With r2SCAN, we obtain for a (1 0 1) slab of Au₂PtMg₃ (space group P4/mmm, no. 123) (6.0 Å thick film) an average nearest-neighbor distance of 2.690 Å, a slab thickness between the outermost nuclei of 5.291 Å and a minimum nearest-neighbour distance of 2.620 Å.
Calculations on a slab cut parallel to the (100) plane of ScSrP (thickness ≈ 10 Å, indices referred to the ordered cell, Sn substituted for the outermost Sc) with PBEsol yield an average nearest-neighbor distance of 2.800 Å, a thickness d from the bottommost to the topmost atom of 9.229 Å and a distance from a substituted site to the nearest host atom in the film of 2.723 Å.
Calculations on the (100) surface of YMnPdSi2 (space group I-4m2) (6.0 Å film) with r2SCAN yield an average nearest-neighbor distance of 2.495 Å, a slab thickness between the outermost nuclei of 4.392 Å and a minimum nearest-neighbour distance of 2.322 Å.
Calculations on a (1 0 0) slab of Pd₂SeS₃ (space group P2₁, no. 4) (5.8 Å thick film) with r2SCAN yield an average nearest-neighbor distance of 2.207 Å, a slab thickness between the outermost nuclei of 4.388 Å and a minimum nearest-neighbour distance of 2.093 Å.
Calculations on a (1 1 0) slab of NiCo₂Rb₂S₄ (space group Fmmm, no. 69) (4.9 Å thick film) with r2SCAN yield an average nearest-neighbor distance of 2.391 Å, a slab thickness between the outermost nuclei of 5.133 Å and a minimum nearest-neighbour distance of 2.115 Å.
With PBEsol, we obtain for a (1 0 0) slab of Pt₂MnZr (space group I-4m2, no. 119) (3.9 Å thick film) an average nearest-neighbor distance of 2.660 Å, a slab thickness between the outermost nuclei of 3.881 Å and a minimum nearest-neighbour distance of 2.640 Å.
With r2SCAN, we obtain for a (1 1 0) slab of AuMoTi₂ (space group P4/mmm, no. 123) (11.3 Å thick film) an average nearest-neighbor distance of 2.663 Å, a slab thickness between the outermost nuclei of 8.996 Å and a minimum nearest-neighbour distance of 2.589 Å.
With r2SCAN, we obtain for a (1 1 0) slab of SnAuMg₂ (space group P4/mmm, no. 123) (11.5 Å thick film) an average nearest-neighbor distance of 2.883 Å, a slab thickness between the outermost nuclei of 9.293 Å and a minimum nearest-neighbour distance of 2.742 Å.
Calculations on a (1 0 0) slab of Ge₃C (space group Imm2, no. 44) (9.3 Å thick film) with r2SCAN yield an average nearest-neighbor distance of 1.988 Å, a slab thickness between the outermost nuclei of 8.252 Å and a minimum nearest-neighbour distance of 1.336 Å.
With r2SCAN, we obtain for a (1 0 0) slab of Al₂Zr₃ (space group P4₂/mnm, no. 136) (3.8 Å thick film) an average nearest-neighbor distance of 2.835 Å, a slab thickness between the outermost nuclei of 2.455 Å and a minimum nearest-neighbour distance of 2.781 Å.
Calculations on a (1 1 0) slab of PtFeMnTi (space group F-43m, no. 216) (8.5 Å thick film) with PBEsol (remark: doubtful) yield an average nearest-neighbor distance of 2.504 Å, a slab thickness between the outermost nuclei of 6.552 Å and a minimum nearest-neighbour distance of 2.397 Å.
Calculations on a (10-10) slab of Zn₃PtSc₃Si₂ (space group P-62m, no. 189) (22.5 Å thick film) with r2SCAN yield an average nearest-neighbor distance of 2.589 Å, a slab thickness between the outermost nuclei of 21.50 Å and a minimum nearest-neighbour distance of 2.495 Å.
With r2SCAN, we obtain for a (0 0 1) slab of MoW₆Ta₅ (space group Immm, no. 71) (6.8 Å thick film) an average nearest-neighbor distance of 2.735 Å, a slab thickness between the outermost nuclei of 4.515 Å and a minimum nearest-neighbour distance of 2.704 Å.
With r2SCAN, we obtain for a (1 1 0) slab of Zn₂Pd₃Nb (space group P4/mmm, no. 123) (6.0 Å thick film) an average nearest-neighbor distance of 2.618 Å, a slab thickness between the outermost nuclei of 4.237 Å and a minimum nearest-neighbour distance of 2.584 Å.
With r2SCAN, we obtain for a (1 0 0) slab of Al₃Cu₄Ir₃ (space group P2/m, no. 10) (5.6 Å thick film) an average nearest-neighbor distance of 2.471 Å, a slab thickness between the outermost nuclei of 3.944 Å and a minimum nearest-neighbour distance of 2.427 Å.
With r²SCAN+D3(BJ), we obtain for an atomically thin sheet of InSbTe₃ (space group Pnma, no. 62) (N = 2 layers) an average nearest-neighbor distance of 2.797 Å, a thickness d from the bottommost to the topmost atom of 12.93 Å and an average interlayer distance d of 7.288 Å.